DFT results

Si dangling-bond defect with mixed Si2O back-bonding near the Si(001)-SiO2 interface (model 3), 0.7 Å into the Si from interface 2, total charge 0, reaction: Si-H + HF → Si-F + H2 by RPBE + transition-state theory with a kT/h prefactor (remark: one path at one site in one model; an end point may not be fully relaxed; the path dips below its end; the products have a lower arrangement; not checked against measurements) → log10 of the backward rate constant in s⁻¹, including ZPE correction, at 125 °C -2.8, log10 of the backward rate constant in s⁻¹, including ZPE correction, at 400 °C 3.9